cubic BaSnO3 (Pm-3m), Rb substituting for Ba, 1 in 7; SevenNet-0 (machine-learned potential); ΔE_sub 4.13 eV